Simulation summary

According to r²SCAN, monoclinic CuF2 has an elastic constant (C11) of 110 GPa, an elastic constant (C12) of 66.7 GPa, an elastic constant (C13) of 73.9 GPa, an elastic constant (C22) of 108 GPa, an elastic constant (C23) of 81.6 GPa and an elastic constant (C33) of 127 GPa. At the r²SCAN level, HoSeO3F in P21/c, No. 14 shows an elastic constant (C46) of -4.6 GPa. According to r²SCAN, RhNiSc3 in P21/m, No. 11 has an elastic constant (C11) of 117 GPa, an elastic constant (C12) of 101 GPa, an elastic constant (C13) of 71.8 GPa, an elastic constant (C22) of 121 GPa, an elastic constant (C23) of 101 GPa and an elastic constant (C33) of 116 GPa. According to r²SCAN, LaCaSi in Pnma, No. 62 has an elastic constant (C44) of 31.1 GPa, an elastic constant (C55) of 26.5 GPa and an elastic constant (C66) of 41.5 GPa. According to r²SCAN, K8Cr4UO24N2 in P-1, No. 2 has an elastic constant (C45) of 0.3 GPa, an elastic constant (C46) of 0.9 GPa and an elastic constant (C56) of -1.2 GPa. At the r2SCAN+rVV10 level, BaSnOTe in Pnma shows an elastic constant (C11) of 37.3 GPa, an elastic constant (C12) of 26.8 GPa, an elastic constant (C13) of 33.6 GPa, an elastic constant (C22) of 68.7 GPa, an elastic constant (C23) of 25.7 GPa and an elastic constant (C33) of 60.1 GPa. At the r2SCAN+U level, Ba2Ni3F10 in C2/m shows an elastic constant (C44) of 41.1 GPa, an elastic constant (C55) of 29.7 GPa, an elastic constant (C66) of 40.1 GPa, an elastic constant (C15) of -1.5 GPa, an elastic constant (C25) of 3.5 GPa and an elastic constant (C35) of 10.1 GPa. At the r²SCAN level, ScY3Si2 in Immm, No. 71 shows an elastic constant (C44) of 49.0 GPa, an elastic constant (C55) of 47.7 GPa and an elastic constant (C66) of 58.0 GPa. At the r2SCAN+rVV10 level, InHg2AgS4 in Cm, No. 8 shows an elastic constant (C46) of -0.9 GPa. According to r²SCAN, Tc2ThSi2 in I4/mmm, No. 139 has an elastic constant (C11) of 181 GPa, an elastic constant (C12) of 167 GPa, an elastic constant (C13) of 135 GPa, an elastic constant (C33) of 185 GPa, an elastic constant (C44) of 53.9 GPa and an elastic constant (C66) of 58.1 GPa. At the r²SCAN level, ScCo2P2 in I4/mmm shows an elastic constant (C11) of 318 GPa, an elastic constant (C12) of 74.6 GPa, an elastic constant (C13) of 121 GPa, an elastic constant (C33) of 332 GPa, an elastic constant (C44) of 107 GPa and an elastic constant (C66) of 99.2 GPa. According to r2SCAN+U+rVV10, Mn3ZnO10 in P-1, No. 2 has an elastic constant (C44) of 5.3 GPa, an elastic constant (C55) of 4.3 GPa, an elastic constant (C66) of 82.6 GPa, an elastic constant (C14) of -1.4 GPa, an elastic constant (C15) of -1.0 GPa and an elastic constant (C16) of 0.8 GPa. According to r2SCAN+rVV10, YSe3 in C2 has an elastic constant (C46) of -4.1 GPa. According to r²SCAN, Ru5Ti4Y in P4/mmm, No. 123 has an elastic constant (C11) of 386 GPa, an elastic constant (C12) of 101 GPa, an elastic constant (C13) of 107 GPa, an elastic constant (C33) of 363 GPa, an elastic constant (C44) of 70.9 GPa and an elastic constant (C66) of 74.3 GPa. At the r2SCAN+rVV10 level, C10H10Cl2N2 in P-1, No. 2 shows an elastic constant (C45) of 1.8 GPa, an elastic constant (C46) of -1.5 GPa and an elastic constant (C56) of -1.2 GPa. At the r²SCAN level, Ho2CuGe4O12 in P-1 shows an elastic constant (C11) of 138 GPa, an elastic constant (C12) of 75.4 GPa, an elastic constant (C13) of 85.9 GPa, an elastic constant (C22) of 177 GPa, an elastic constant (C23) of 84.2 GPa and an elastic constant (C33) of 201 GPa. At the r²SCAN level, AlRu4Hf2Sc in R-3m, No. 166 shows an elastic constant (C11) of 302 GPa, an elastic constant (C12) of 131 GPa, an elastic constant (C13) of 150 GPa, an elastic constant (C33) of 284 GPa, an elastic constant (C44) of 99.5 GPa and an elastic constant (C14) of 19.1 GPa. At the r²SCAN level, BaFeGa3 in Pm-3m shows an elastic constant (C11) of 170 GPa, an elastic constant (C12) of 8.5 GPa and an elastic constant (C44) of 29.1 GPa. At the r2SCAN+U level, BiCo2F9 in C2 shows an elastic constant (C11) of 38.0 GPa, an elastic constant (C12) of -1.0 GPa, an elastic constant (C13) of 22.7 GPa, an elastic constant (C22) of 41.7 GPa, an elastic constant (C23) of 20.4 GPa and an elastic constant (C33) of 94.8 GPa. At the r²SCAN level, Sc2TiMnSi2 in P-4m2 shows an elastic constant (C11) of 146 GPa, an elastic constant (C12) of 76.5 GPa, an elastic constant (C13) of 61.2 GPa, an elastic constant (C33) of 205 GPa, an elastic constant (C44) of 69.3 GPa and an elastic constant (C66) of 92.4 GPa. According to r²SCAN, ordered Ba0.5Sr0.5In0.5Ga0.5 in Amm2, No. 38 has an elastic constant (C11) of 54.0 GPa, an elastic constant (C12) of 20.1 GPa, an elastic constant (C13) of 20.4 GPa, an elastic constant (C22) of 29.3 GPa, an elastic constant (C23) of 18.7 GPa and an elastic constant (C33) of 35.8 GPa. According to r²SCAN, Mo9Ta2 in C2/m, No. 12 has an elastic constant (C46) of -1.4 GPa. At the r²SCAN level, Rh3Dy2Si5 in C2/c, No. 15 shows an elastic constant (C44) of 81.9 GPa, an elastic constant (C55) of 75.9 GPa, an elastic constant (C66) of 94.7 GPa, an elastic constant (C15) of 13.6 GPa, an elastic constant (C25) of 1.0 GPa and an elastic constant (C35) of 0.0 GPa. At the r2SCAN+rVV10 level, C18H30O24Zn3 in C2, No. 5 shows an elastic constant (C11) of 55.7 GPa, an elastic constant (C12) of 46.9 GPa, an elastic constant (C13) of 28.4 GPa, an elastic constant (C22) of 118 GPa, an elastic constant (C23) of 28.1 GPa and an elastic constant (C33) of 44.6 GPa.